Crystal & System & Theory & Remark & Result \\
\hline
the reaction SiFI3* → SiI3* + F* on Si-terminated HfSi(210) (axes b < c < a) & - & harmonic transition-state theory on RPBE//rev-vdW-DF2 & an adsorbate has partly split; it probably has a faster way to split & log10 of the forward rate constant in s⁻¹ (200 °C) -1.6; log10 of the forward rate constant in s⁻¹ (300 °C) 0.8; log10 of the forward rate constant in s⁻¹ (400 °C) 2.6; log10 of the backward rate constant in s⁻¹ (300 °C, per site at unit coverages) -3.9 \\
hydroxylated monoclinic ZrO2(-111) surface (4.5 bridging OH/nm²) & surface O atom (bonded to 3 Zr, and to Si of the adsorbate; 0.8 Å below the adsorbate-free surface's top heavy atom) beside intact adsorbed SiHCl3, adsorbed at an areal density of 0.75/nm² & HSE06 ΔSCF on r2SCAN+rVV10 geometries & its lab check passed, but had no case like this; at best metastable, as a reacted form is lower; a bond of the surface opens & core-level O 1s binding energy (from the vacuum level of the adsorbate-free surface, calibrated to one measured line) 535.29 eV; core-level O 1s binding-energy shift (relative to the substrate's own line) 0.66 eV \\
HF-induced splitting of GeH(SiH3)2-OH (SiGe model cluster) at its Ge–O bond with H3O⁺ as co-reactant under aqueous conditions & explicit solvation by 3 extra waters, 1 molar etchant in preassociated form, associative channel & ωB97M-V/SMD//B3LYP-D4 & this method missed its lab check; a structure keeps a stray imaginary mode & Gibbs energy of the reactant complex relative to the separated reactants (25 °C) 2.4 kJ/mol \\
amorphous phase of In-Ga-Zn-O with 4:1:1 cation stoichiometry & In atom (bonded to 6 O; 3.80 Å from the defect) at an O vacancy with one H 2.9 Å away (charge -1; as H on metal; the missing O was bonded to 3 In and 1 Zn; the metals nearest to the vacant site are In at 1.9 Å, In at 2.1 Å, Zn at 2.2 Å, In at 2.2 Å and In at 3.6 Å) & LAK on r2SCAN geometries & such values missed their lab check, which had only other elements; a learned potential made the glass; it may ionize in a larger cell; metals trap two of the electrons, and in HSE06 such forms are almost never as stable as charge +1 & quadrupole coupling C_Q of ¹¹⁵In 358 MHz \\
AlN & Mn-on-Al substitution (Mn_Al), 0 charge state, spin-2, near-C_3v symmetry & PBEsol on HSE06 geometries & - & net spin on all the Al atoms 0.16 electrons; net spin on all the Mn atoms 3.49 electrons; net spin on all the N atoms 0.35 electrons \\
dissociation of adsorbed SiH2Cl2 into SiHCl2* and H* on the Ru/Si-terminated (110) surface of CsCl-type RuSi at an O precoverage of 12.3 nm⁻² & lateral cell area: 0.97 nm² & harmonic transition-state theory on optB88-vdW//rev-vdW-DF2 & the same calculation in rev-vdW-DF2 missed its lab check on clean surfaces' barriers; the layer has a lower arrangement that the search missed; the surface itself rearranges; the search may have missed a lower arrangement of the layer; may include a further rebuilding of the surface; any barrier to entering the layer is left out; no saddle, and the path may rise further & log10 of the reaction probability per collision from the gas (300 °C, if the layer doesn't block it) -5.1 \\
dissociation step H2(a) → 2 H(a) on Rh(211) bearing an adlayer of 2.2 EtCp per square nanometre & lateral cell area: 1.78 nm² & RPBE//rev-vdW-DF2 & the layer rearranges into a higher form than its reference, and a lower one may exist; the search may have missed a lower arrangement of the layer; it binds differently on the clean surface; the clean surface's cell may differ in width & energy of the transition state less that on the clean surface, both relative to the gas 0.66 eV \\
Si2H6 on clean Cu(100) & molecular adsorption, coverage 0.99 nm⁻² & vdW-DF2 & the same calculation in r2SCAN+rVV10 missed its lab check; at best metastable, as a reacted form is lower in r2SCAN+rVV10 & adsorption energy (negative if bound) -0.30 eV \\
antipolar orthorhombic (Pbca) Hf0.5Zr0.5O2 with Al on 6.25% of the cation sites and compensating vacancies on 1.56% of the O sites & clamped to the polar phase's (001) plane at +1% biaxial strain, in its own lowest orientation, one quasi-random Hf15Zr15Al2O63 cell & r2SCAN+rVV10 & not checked against measurements & shortest edge of the pseudocubic cell 4.959 Å; middle edge of the pseudocubic cell 5.069 Å; longest edge of the pseudocubic cell 5.293 Å \\
W substituting for Cu at the (211) twin boundary in θ-CuAl2 & areal solute density 1/0.74 nm⁻² & RPBE & not checked against measurements; may depend strongly on the coverage & Rice-Wang change in the work of separation per solute atom (negative if embrittling) (solute at its most stable site on either fracture surface) 0.05 eV \\
the reaction Ta(CH3O)4(NH2)* → Ta(CH3O)4* + NH2* on N-terminated ε-TaN(10-11) & - & rev-vdW-DF2 & this method puts whole depositions too far uphill; a bond is so stretched that an adsorbate may be little more than its pieces & reaction energy (each species adsorbed separately) -1.30 eV \\
reaction Al(CH3CH(CH2)CH3)3Cl* + NiCl* → Al(CH3CH(CH2)CH3)2Cl* + Ni(CH3CH(CH2)CH3)Cl* on Al-terminated Ni2Al3(10-11) & - & rev-vdW-DF2 & this method missed its lab check; the saddle is only one stage's, and another may be higher; DFT didn't follow the whole path; the saddle is mainly another motion than the bond's breaking & activation barrier from the separately adsorbed reactants 0.70 eV \\
one Se atom on suspended single-layer 1H-MoS2 with one upper-face S replaced by O & where it lands from above & HSE06-D3(BJ) on r2SCAN+rVV10 geometries & - & calculated gap between the filled and empty levels at Γ (in a periodic sheet of 81 atoms) 1.97 eV \\
GaP & interstitial B diffusion, path: the lowest for long-range travel, charge -1 & DFT (PBEsol) & not checked against measurements & migration barrier 1.03 eV \\
amorphous oxide of In and Zn in the atomic ratio 2:1 & Zn atom (neighbours O at 1.94, 1.95 and 1.99 Å; H at 1.80 Å; nearest metal Zn at 2.92 Å; 1.8 Å from the defect) at an O vacancy holding one H (charge -1; as H on metal; the missing O was bonded to 2 In and 2 Zn; nearest metals Zn at 1.8 Å, In at 1.8 Å, Zn at 2.3 Å, In at 2.3 Å and Zn at 3.3 Å) & LAK ΔSCF on r2SCAN geometries & not checked against measurements; a learned potential made the glass; the structure isn't a minimum in HSE06; it may ionize in a larger cell; metals trap two of the electrons, and in HSE06 such forms are almost never as stable as charge +1; without the cell's charged background, about 0.2 eV higher per unit of positive charge & core-level Zn 2p binding-energy shift (relative to its element's mean in the defect-free film) 0.09 eV \\
Ru(0001) with no preadsorbed species & band of the in-plane vibration of H bonded to three Ru (the higher in wavenumber of 2 such; 6 modes per cell) at the reacting site after the step SiH2* → SiH* + H* (earlier: SiH4 dissociates at its bond to H, then the fragment gives H to the face), A_cell = 1.0 nm² & rev-vdW-DF2 & not checked against measurements; one H had left the Si atom beforehand, which the equation doesn't show; the product may have lower forms & infrared intensity (per cell, field normal to the surface) 0.6 km/mol \\